First-principles data

formula  space group  method  result  measured
Ge2Si2TaTi  #22  DFT (PBE)  D_calc 7.764 g/cm³; average nearest-neighbour interatomic distance 2.591 angstrom; unit cell dimension a 4.939 angstrom; length of lattice vector b 8.539 angstrom; cell parameter along the c axis 8.728 angstrom; Ta-site bond length averaged over the 10 nearest neighbours 2.763 angstrom  -
AgFLuP  #160  PBE+D3(BJ)  D_calc 8.436 g/cm³; average nearest-neighbour interatomic distance 2.432 angstrom; unit cell dimension a 4.104 angstrom; cell parameter along the c axis 13.47 angstrom; P-site bond length averaged over the 6 nearest neighbours 2.651 angstrom  -
NbS2Se2Sn  #156  r²SCAN+D3(BJ)  D_calc 5.390 g/cm³; average nearest-neighbour interatomic distance 2.593 angstrom; unit cell dimension a 3.532 angstrom; cell parameter along the c axis 24.74 angstrom; Nb-site bond length averaged over the 6 nearest neighbours 2.546 angstrom  -
SbI3  P-31m  PBE+D3(BJ)  D_calc 5.148 g/cm³; average nearest-neighbour interatomic distance 3.032 angstrom; unit cell dimension a 7.373 angstrom; cell parameter along the c axis 6.886 angstrom; Sb-site bond length averaged over the 6 nearest neighbours 3.032 angstrom  SbI3 (trigonal R-3): density = 4.94 g/cm³